First-principles data

rev-vdW-DF2 gives adsorbed PO on Ni/Si-terminated NiSi(111) a shortest bond from adsorbate O to surface Si of 1.70 Å, a shortest bond from adsorbate P to surface Si of 2.31 Å and a O-P bond length within the adsorbate of 1.69 Å.
rev-vdW-DF2 gives COOH adsorbate on CoSi2(111), Si-terminated a shortest bond from adsorbate O to surface Si of 1.80 Å, a shortest bond from adsorbate C to surface Co of 1.89 Å, a shortest bond from adsorbate C to surface Si of 2.37 Å, a longest O-C bond length within the adsorbate of 1.33 Å and a O-H bond length within the adsorbate of 0.98 Å.